Computed values

r2SCAN shifted to the HSE06 gap gives Ag2HfS3 in No. 64 a refractive index extrapolated to infinite wavelength of 2.88, an electronic part of the relative permittivity (ε_el) of 8.27, an index of refraction n for 589 nm light of 3.28, an optical anisotropy Δn in the long-wavelength limit of 0.164, a Δn at 589 nm of 0.320 and an absorption threshold for vertical transitions at α = 1 μm⁻¹ of 2.31 eV.
r²SCAN predicts that Ca6N3IF2 in No. 164 has an average electron effective mass of 0.51 mₑ.
r2SCAN+rVV10 shifted to the HSE06 gap predicts that Rb2TlCl3 in Immm has an index of refraction along a at a wavelength of 589 nm of 1.75, an index of refraction along b at a wavelength of 589 nm of 1.78 and a refractive index along the c axis at 589 nm of 1.75.
r²SCAN gives Tm3Ni6Al2 in No. 229 an optical dielectric constant (real part, 633 nm) of -9.3 and an imaginary permittivity ε″ at 633 nm of 36.